First-principles data

Compound, Symmetry, System, Functional, Remark, Specific surface energy [J/m2]
RhCo4Ga5, "P4/mmm, tetragonal", "(110) surface, 4.1 Å thick", r²SCAN, doubtful, 1.5
MgSc4PtCu2, "R-3m, rhombohedral", "(10-10) surface, 4.0 Å thick", PET-OMat-S (machine-learned potential), -, 1.2
TiNbMnRu, "P4mm, tetragonal", "(110) surface, 19.3 Å thick", PET-OMat-S (machine-learned potential), -, 2.4
lithium superoxide, "Pbca, orthorhombic", "(001) surface, 11.0 Å thick", HSE06, -, 0.3
HfNH, F-43m, "(110) surface, 5.2 Å film", r²SCAN, -, 1.7
InAl4As3Sb2, "Cm, monoclinic", "(010) surface, 4.2 Å thick", PBEsol, -, 0.5
NbGeAs, "P4/nmm, tetragonal", "(100) surface, 7.1 Å thick", r²SCAN, -, 1.6
In2PAs, Pmn21, "(100) surface, 6.3 Å film", PBEsol, -, 0.7
Ge9C, Cm, "(010) surface, 7.7 Å film", HSE03, doubtful: it includes the strain energy of another functional's geometry, 1.0
Pt4Au5, I4/mmm, "(110) surface, 18.1 Å film", EAM (force field), -, 1.3
delafossite ScCuO2, "R-3m, rhombohedral", "(11-20) surface, 8.0 Å thick", HSE06, -, 1.1
TlSe-type InGaSe2, -, "(100) surface, 4.1 Å thick", r2SCAN+SOC, doubtful: it includes the strain energy of another functional's geometry, 0.3
VWSi4, "P4/mmm, tetragonal", "(101) surface, 8.8 Å thick", PET-MAD-S 1.6 (machine-learned potential), -, 2.4
Ta3Ge2, "P4/mbm, tetragonal", "(100) surface, 13.6 Å thick", r²SCAN, -, 2.1
Ca3RhSn3, C2/m, "(110) surface, 8.4 Å film", rVV10, doubtful: it includes the strain energy of another functional's geometry, 0.9
TiPt2Zn2, "C2/m, monoclinic", "(001) surface, 4.4 Å thick", r²SCAN, -, 1.5
Pt2NiCuAl6, P3m1, "(11-20) surface, 8.3 Å film", HISS, doubtful: it includes the strain energy of another functional's geometry, 1.6
V5W2Cr, I4/mmm, "(100) surface, 6.3 Å film", MACE-MPA-0 (machine-learned potential), -, 2.7
Pd5Zn2Si, "Pbam, orthorhombic", "(100) surface, 8.1 Å thick", HSE06, doubtful: it includes the strain energy of another functional's geometry, 1.4
Ti3Zn2O, "P4132, cubic", "(001) surface, 10.1 Å thick", HISS, doubtful: it includes the strain energy of another functional's geometry, 2.0
Pd3Te2, "Cmcm, orthorhombic", "(110) surface, 11.1 Å thick", OFR2, doubtful: it includes the strain energy of another functional's geometry, 0.7
Nb8Ir, "I4/mmm, tetragonal", "(110) surface, 20.5 Å thick", r²SCAN, -, 2.5
KLiS, "P4/nmm, tetragonal", "(100) surface, 4.3 Å thick", r2SCAN+rVV10, doubtful: it includes the strain energy of another functional's geometry, 0.5
CsRb4Br5, I4/mmm, "(100) surface, 9.8 Å film", HSE06, -, 0.2